[r2SCAN] CsHfZr3As2Te4 (Pm, No. 6): cell volume per atom = 31.2 Å³ per atom
[strained cells' stresses (r²SCAN+rVV10)] Au3Ge5P6 (I-43m, No. 217), temperature: 900, bands: hse06, carriers: electrons, doping: 19: longitudinal modulus M passed to AMSET = 146 GPa
[Boltzmann equation in r²SCAN] Sr2AgCu2V3O12 (I41/a), temperature: 300: average frequency-normalised phonon linewidth at 300 K (Boltzmann transport, r2SCAN) = 4.47 %, wave-like tunneling fraction of the lattice thermal conductivity at 300 K from the Boltzmann transport equation with r2SCAN = 60.60 %
[PBEsol] Ba3Al6Si2O16 (C2, No. 5): mass per unit volume = 3.66 g cm⁻³, signed distance to the hull of all other phases (positive above) = 47 meV/atom
[r²SCAN+rVV10] (112) Zn4In2As3I5 surface (Cmm2, No. 35): surface energy = 0.44 J m⁻²
[r²SCAN+rVV10] CdInSeI (R3m, No. 160): mass per unit volume = 5.41 g cm⁻³, signed distance to the hull of all other phases (positive above) = 103 meV/atom, E_coh = 2.54 eV per atom
[r²SCAN+U with independent particles and r²SCAN+U's gap, where absorption reaches 1 per μm] Ca2FeOsO6 (Pna21, No. 33) (remark: by direct transitions alone, 0.04 eV above the indirect gap): photon energy at which the absorption coefficient reaches 1 μm⁻¹ = 1.31 eV
[r2SCAN] Zr4N5 (I4/m, No. 87): enthalpy of formation = -1.79 eV per atom